Computed values

r2SCAN gives an O atom (bonded to 1 In, 1 Ga and 1 Zn; 3.15 Å from the defect) at an O vacancy holding one H (charge +1; as H on metal; the missing O was bonded to 2 In and 1 Ga; nearest metals Ga at 1.7 Å, In at 2.2 Å, In at 2.3 Å, Ga at 3.0 Å and Zn at 3.1 Å) in amorphous InGaZnO4 of low density (4.75 g/cm³) (remark: not checked against measurements; a learned potential made the glass; without the cell's charged background, about 0.2 eV higher per unit of positive charge; with the core hole its sign may differ) an O 1s XPS binding energy shift (initial-state approximation) referenced to the mean of all O sites in the defect-free film of -0.05 eV and an initial-state chemical shift of the O 1s XPS binding energy from the same atom's defect-free value of -0.24 eV. r2SCAN predicts that an O atom (bonded to 1 In, 1 Ga and 1 Zn; 2.84 Å from the defect) at an O vacancy with one H 3.4 Å away (charge -1; as H on metal; the missing O was bonded to 2 In, 1 Ga and 1 Zn; the metals nearest to the vacant site are In at 1.5 Å, In at 1.8 Å, In at 2.6 Å, In at 2.8 Å and Ga at 3.4 Å) in amorphous InGaZnO_x (In/Ga/Zn molar ratio 2/3/1) (remark: not checked against measurements; a learned potential made the glass; metals trap two of the electrons, and in HSE06 such forms are almost never as stable as charge +1; without the cell's charged background, about 0.2 eV higher per unit of positive charge; with the core hole its sign may differ) has an O 1s XPS binding energy shift (initial-state approximation) referenced to the mean of all O sites in the defect-free film of -0.05 eV and an initial-state chemical shift of the O 1s XPS binding energy from the same atom's defect-free value of -0.07 eV. r2SCAN gives an O atom (bonded to 3 In; 2.91 Å from the defect) at interstitial H (charge +1; as a hydroxyl; nearest metals In at 2.5 Å, In at 2.7 Å, In at 2.9 Å, In at 3.2 Å and In at 3.3 Å) in indium gallium oxide (amorphous, 3 In per 1 Ga) (remark: not checked against measurements; a learned potential made the glass; without the cell's charged background, about 0.2 eV higher per unit of positive charge; with the core hole its sign may differ) an O 1s XPS binding energy shift (initial-state approximation) referenced to the mean of all O sites in the defect-free film of -0.36 eV and an initial-state chemical shift of the O 1s XPS binding energy from the same atom's defect-free value of -0.04 eV. r2SCAN predicts that an O atom (bonded to 2 In and 1 Ga; 3.06 Å from the defect) at an O vacancy (charge 0; the missing O was bonded to 1 In and 2 Ga; nearest metals In at 1.3 Å, Ga at 1.6 Å, In at 3.5 Å, Ga at 3.5 Å and Ga at 3.5 Å) in indium gallium oxide (amorphous, 1 In per 1 Ga) (remark: not checked against measurements; a learned potential made the glass; includes a lasting rearrangement of the glass; with the core hole its sign may differ) has an O 1s XPS binding energy shift (initial-state approximation) referenced to the mean of all O sites in the defect-free film of 0.22 eV and an initial-state chemical shift of the O 1s XPS binding energy from the same atom's defect-free value of 0.35 eV. r2SCAN predicts that an O atom (bonded to 1 Ga and 3 Zn; 3.08 Å from the defect) at interstitial H (charge +1; as a hydroxyl; nearest metals Zn at 2.5 Å, Zn at 2.5 Å, Zn at 2.5 Å, Zn at 2.8 Å and Zn at 2.8 Å) in gallium zinc oxide (amorphous, 1 Ga per 2 Zn) (remark: not checked against measurements; a learned potential made the glass; without the cell's charged background, about 0.2 eV higher per unit of positive charge; with the core hole its sign may differ) has an O 1s XPS binding energy shift (initial-state approximation) referenced to the mean of all O sites in the defect-free film of 0.61 eV and an initial-state chemical shift of the O 1s XPS binding energy from the same atom's defect-free value of 0.31 eV. r2SCAN gives an O atom (neighbours Ga at 1.80 Å (which has 4 O), Ga at 1.85 Å (4 O), In at 2.31 Å (6 O)) in amorphous InGaZnO_x (In/Ga/Zn molar ratio 1/4/1) (defect-free, quenched sample 6) (remark: not checked against measurements; a learned potential made the glass) an O 1s XPS binding energy shift (initial-state approximation) referenced to the mean of all O sites in the defect-free film of -0.11 eV. r2SCAN predicts that an O atom (neighbours Ga at 1.83 Å (which has 4 O), In at 2.10 Å (5 O), In at 2.16 Å (5 O)) in amorphous InGaZnO_x (In/Ga/Zn molar ratio 1/2/1) (defect-free, quenched sample 7) (remark: not checked against measurements; a learned potential made the glass) has an O 1s XPS binding energy shift (initial-state approximation) referenced to the mean of all O sites in the defect-free film of -0.14 eV. r2SCAN predicts that an O atom (bonded to 3 Ga; 2.66 Å from the defect) at an O vacancy holding one H (charge +1; as H on metal; the missing O was bonded to 3 Ga; nearest metals Ga at 1.9 Å, Ga at 2.0 Å, Ga at 2.3 Å, Ga at 3.4 Å and Ga at 3.4 Å) in gallium zinc oxide (amorphous, 5 Ga per 1 Zn) (remark: not checked against measurements; a learned potential made the glass; without the cell's charged background, about 0.2 eV higher per unit of positive charge; with the core hole its sign may differ) has an O 1s XPS binding energy shift (initial-state approximation) referenced to the mean of all O sites in the defect-free film of 0.45 eV and an initial-state chemical shift of the O 1s XPS binding energy from the same atom's defect-free value of 0.09 eV. r2SCAN gives an O atom (bonded to 4 Zn; 3.44 Å from the defect) at interstitial H (charge -1; as H on metal; nearest metals Zn at 1.6 Å, Zn at 1.7 Å, Ga at 3.3 Å, Zn at 3.4 Å and Zn at 3.5 Å) in amorphous Ga-Zn oxide (Ga:Zn = 1:5) (remark: not checked against measurements; a learned potential made the glass; usually not the lowest form at this charge; includes a lasting rearrangement of the glass; without the cell's charged background, about 0.2 eV higher per unit of positive charge; with the core hole its sign may differ) an O 1s XPS binding energy shift (initial-state approximation) referenced to the mean of all O sites in the defect-free film of 0.10 eV and an initial-state chemical shift of the O 1s XPS binding energy from the same atom's defect-free value of 0.11 eV. r2SCAN predicts that an O atom (bonded to 2 In and 1 Zn; 3.99 Å from the defect) at an O vacancy holding one H (charge -1; as H on metal; the missing O was bonded to 1 In, 1 Ga and 1 Zn; nearest metals Ga at 1.5 Å, Zn at 1.9 Å, In at 2.0 Å, Zn at 3.4 Å and Zn at 3.7 Å) in amorphous InGaZnO_x (In/Ga/Zn molar ratio 2/1/2) (remark: not checked against measurements; a learned potential made the glass; it may ionize in a larger cell; metals trap two of the electrons, and in HSE06 such forms are almost never as stable as charge +1; without the cell's charged background, about 0.2 eV higher per unit of positive charge; with the core hole its sign may differ) has an O 1s XPS binding energy shift (initial-state approximation) referenced to the mean of all O sites in the defect-free film of -0.29 eV and an initial-state chemical shift of the O 1s XPS binding energy from the same atom's defect-free value of -0.13 eV. r2SCAN predicts that an O atom (of a hydroxyl; neighbours In at 2.20 Å (which has 6 O), In at 2.20 Å (5 O), In at 2.48 Å (4 O); H at 0.967 Å; 0.97 Å from the defect) at interstitial H (charge -1; as a hydroxyl; nearest metals In at 2.5 Å, In at 2.5 Å, Zn at 2.9 Å, In at 2.9 Å and Zn at 3.0 Å) in amorphous InGaZnO_x (In/Ga/Zn molar ratio 2/1/3) (remark: not checked against measurements; a learned potential made the glass; metals trap two of the electrons, and in HSE06 such forms are almost never as stable as charge +1; includes a lasting rearrangement of the glass; without the cell's charged background, about 0.2 eV higher per unit of positive charge; with the core hole its sign may differ) has an O 1s XPS binding energy shift (initial-state approximation) referenced to the mean of all O sites in the defect-free film of 0.74 eV and an initial-state chemical shift of the O 1s XPS binding energy from the same atom's defect-free value of 0.93 eV. r2SCAN predicts that an O atom (bonded to 2 Ga and 1 Zn; 2.91 Å from the defect) at interstitial H (charge +1; as a hydroxyl; nearest metals Ga at 2.2 Å, Ga at 2.4 Å, Ga at 2.6 Å, Ga at 3.1 Å and Zn at 3.3 Å) in amorphous Ga-Zn oxide (Ga:Zn = 2:1) (remark: not checked against measurements; a learned potential made the glass; without the cell's charged background, about 0.2 eV higher per unit of positive charge; with the core hole its sign may differ) has an O 1s XPS binding energy shift (initial-state approximation) referenced to the mean of all O sites in the defect-free film of 0.19 eV and an initial-state chemical shift of the O 1s XPS binding energy from the same atom's defect-free value of 0.06 eV. r2SCAN gives an O atom (bonded to 3 In; 3.20 Å from the defect) at an O vacancy (charge 0; the missing O was bonded to 2 In and 2 Ga; nearest metals Ga at 1.7 Å, Ga at 1.8 Å, In at 2.0 Å, In at 2.4 Å and In at 3.5 Å) in amorphous InGaZnO_x (In/Ga/Zn molar ratio 3/2/1) (remark: not checked against measurements; a learned potential made the glass; includes a lasting rearrangement of the glass; with the core hole its sign may differ) an O 1s XPS binding energy shift (initial-state approximation) referenced to the mean of all O sites in the defect-free film of -0.02 eV and an initial-state chemical shift of the O 1s XPS binding energy from the same atom's defect-free value of 0.19 eV. r2SCAN predicts that an O atom (bonded to 2 In and 1 Ga; 3.56 Å from the defect) at an O vacancy holding one H (charge +1; as H on metal; the missing O was bonded to 1 In and 2 Ga; nearest metals Ga at 1.6 Å, Ga at 2.0 Å, In at 2.5 Å, Ga at 3.3 Å and Ga at 3.6 Å) in indium gallium oxide (amorphous, 1 In per 5 Ga) (remark: not checked against measurements; a learned potential made the glass; without the cell's charged background, about 0.2 eV higher per unit of positive charge; with the core hole its sign may differ) has an O 1s XPS binding energy shift (initial-state approximation) referenced to the mean of all O sites in the defect-free film of -0.26 eV and an initial-state chemical shift of the O 1s XPS binding energy from the same atom's defect-free value of 0.19 eV. r2SCAN gives an O atom (bonded to 4 Zn; 2.97 Å from the defect) (the lower in shift of 2 such) at an O vacancy holding one H (charge +1; as H on metal; the missing O was bonded to 4 Zn; nearest metals Zn at 1.9 Å, Zn at 2.0 Å, Zn at 2.0 Å, Zn at 2.6 Å and In at 3.0 Å) in indium zinc oxide (amorphous, 1 In per 5 Zn) (remark: not checked against measurements; a learned potential made the glass; without the cell's charged background, about 0.2 eV higher per unit of positive charge; with the core hole its sign may differ) an O 1s XPS binding energy shift (initial-state approximation) referenced to the mean of all O sites in the defect-free film of 0.17 eV and an initial-state chemical shift of the O 1s XPS binding energy from the same atom's defect-free value of 0.10 eV. r2SCAN gives an O atom (bonded to 2 Ga and 1 Zn; 2.95 Å from the defect) at an O vacancy holding one H (charge +1; as H on metal; the missing O was bonded to 1 Ga and 2 Zn; nearest metals Ga at 1.7 Å, Zn at 2.0 Å, Zn at 2.2 Å, Zn at 2.9 Å and Zn at 3.8 Å) in gallium zinc oxide (amorphous, 1 Ga per 1 Zn) (remark: not checked against measurements; a learned potential made the glass; without the cell's charged background, about 0.2 eV higher per unit of positive charge; with the core hole its sign may differ) an O 1s XPS binding energy shift (initial-state approximation) referenced to the mean of all O sites in the defect-free film of 0.11 eV and an initial-state chemical shift of the O 1s XPS binding energy from the same atom's defect-free value of 0.15 eV. r2SCAN predicts that an O atom (bonded to 3 In; 3.53 Å from the defect) at an O vacancy holding one H (charge +1; as H on metal; the missing O was bonded to 2 In and 2 Zn; nearest metals Zn at 1.5 Å, In at 2.2 Å, In at 2.3 Å, Zn at 2.3 Å and Zn at 3.4 Å) in amorphous InGaZnO_x (In/Ga/Zn molar ratio 3/1/1) (remark: not checked against measurements; a learned potential made the glass; without the cell's charged background, about 0.2 eV higher per unit of positive charge; with the core hole its sign may differ) has an O 1s XPS binding energy shift (initial-state approximation) referenced to the mean of all O sites in the defect-free film of -0.21 eV and an initial-state chemical shift of the O 1s XPS binding energy from the same atom's defect-free value of -0.15 eV. r2SCAN gives an O atom (bonded to 2 In and 2 Zn; 3.65 Å from the defect) at an O vacancy with one H 3.7 Å away (charge -1; as H on metal; the missing O was bonded to 4 Zn; the metals nearest to the vacant site are Zn at 1.3 Å, Zn at 1.7 Å, Zn at 1.7 Å, Zn at 2.8 Å and In at 3.3 Å) in indium zinc oxide (amorphous, 1 In per 3 Zn) (remark: not checked against measurements; a learned potential made the glass; it may ionize in a larger cell; metals trap two of the electrons, and in HSE06 such forms are almost never as stable as charge +1; includes a lasting rearrangement of the glass; without the cell's charged background, about 0.2 eV higher per unit of positive charge; with the core hole its sign may differ) an O 1s XPS binding energy shift (initial-state approximation) referenced to the mean of all O sites in the defect-free film of -0.19 eV and an initial-state chemical shift of the O 1s XPS binding energy from the same atom's defect-free value of 0.02 eV. r2SCAN gives an O atom (neighbours In at 2.16 Å (which has 6 O), In at 2.19 Å (6 O), In at 2.19 Å (4 O), In at 2.35 Å (6 O); 2.59 Å from the defect) at interstitial H (charge -1; as H on metal; nearest metals In at 1.9 Å, In at 2.7 Å, In at 2.9 Å, In at 3.1 Å and In at 3.2 Å) in In₂O₃ in the amorphous state (remark: not checked against measurements; a learned potential made the glass; usually not the lowest form at this charge; without the cell's charged background, about 0.2 eV higher per unit of positive charge; with the core hole its sign may differ) an O 1s XPS binding energy shift (initial-state approximation) referenced to the mean of all O sites in the defect-free film of 0.12 eV and an initial-state chemical shift of the O 1s XPS binding energy from the same atom's defect-free value of -0.29 eV. r2SCAN gives an O atom (bonded to 1 In, 1 Ga and 2 Zn; 3.38 Å from the defect) at an O vacancy (charge +2; the missing O was bonded to 4 Zn; nearest metals Zn at 2.0 Å, Zn at 2.1 Å, Zn at 2.1 Å, Zn at 2.3 Å and Ga at 3.3 Å) in amorphous InGaZnO_x (In/Ga/Zn molar ratio 5/1/6) (remark: not checked against measurements; a learned potential made the glass; without the cell's charged background, about 0.2 eV higher per unit of positive charge; with the core hole its sign may differ) an O 1s XPS binding energy shift (initial-state approximation) referenced to the mean of all O sites in the defect-free film of -0.31 eV and an initial-state chemical shift of the O 1s XPS binding energy from the same atom's defect-free value of -0.18 eV. r2SCAN predicts that an O atom (bonded to 1 In and 3 Zn; 3.14 Å from the defect) at an O vacancy (charge 0; the missing O was bonded to 4 Zn; nearest metals Zn at 1.6 Å, Zn at 1.7 Å, Zn at 1.8 Å, Zn at 2.4 Å and Zn at 3.4 Å) in amorphous In-Zn oxide (In:Zn = 1:2) (remark: not checked against measurements; a learned potential made the glass; with the core hole its sign may differ) has an O 1s XPS binding energy shift (initial-state approximation) referenced to the mean of all O sites in the defect-free film of 0.14 eV and an initial-state chemical shift of the O 1s XPS binding energy from the same atom's defect-free value of -0.12 eV. r2SCAN gives an O atom (bonded to 1 Ga and 2 Zn; 2.96 Å from the defect) at an O vacancy (charge +2; the missing O was bonded to 4 Zn; nearest metals Zn at 1.9 Å, Zn at 2.0 Å, Zn at 2.2 Å, Zn at 2.5 Å and Zn at 3.4 Å) in amorphous In-Ga-Zn oxide (In:Ga:Zn = 1:1:4) (remark: not checked against measurements; a learned potential made the glass; includes a lasting rearrangement of the glass; without the cell's charged background, about 0.2 eV higher per unit of positive charge; with the core hole its sign may differ) an O 1s XPS binding energy shift (initial-state approximation) referenced to the mean of all O sites in the defect-free film of 0.48 eV and an initial-state chemical shift of the O 1s XPS binding energy from the same atom's defect-free value of 0.53 eV. r2SCAN predicts that an O atom (bonded to 3 In; 2.57 Å from the defect) at interstitial H (charge -1; as a hydroxyl; nearest metals In at 2.6 Å, In at 2.7 Å, In at 3.2 Å, In at 3.2 Å and In at 3.4 Å) in indium zinc oxide (amorphous, 1 In per 1 Zn) (remark: not checked against measurements; a learned potential made the glass; it may ionize in a larger cell; metals trap two of the electrons, and in HSE06 such forms are almost never as stable as charge +1; without the cell's charged background, about 0.2 eV higher per unit of positive charge; with the core hole its sign may differ) has an O 1s XPS binding energy shift (initial-state approximation) referenced to the mean of all O sites in the defect-free film of -0.21 eV and an initial-state chemical shift of the O 1s XPS binding energy from the same atom's defect-free value of 0.02 eV. r2SCAN predicts that an O atom (bonded to 3 In and 1 Ga; 2.53 Å from the defect) at an O vacancy (charge +2; the missing O was bonded to 2 In, 1 Ga and 1 Zn; nearest metals Zn at 2.2 Å, Ga at 2.3 Å, In at 2.5 Å, In at 2.5 Å and Ga at 3.2 Å) in amorphous InGaZnO_x (In/Ga/Zn molar ratio 4/1/1) (remark: not checked against measurements; a learned potential made the glass; includes a lasting rearrangement of the glass; without the cell's charged background, about 0.2 eV higher per unit of positive charge; with the core hole its sign may differ) has an O 1s XPS binding energy shift (initial-state approximation) referenced to the mean of all O sites in the defect-free film of 0.35 eV and an initial-state chemical shift of the O 1s XPS binding energy from the same atom's defect-free value of 0.09 eV.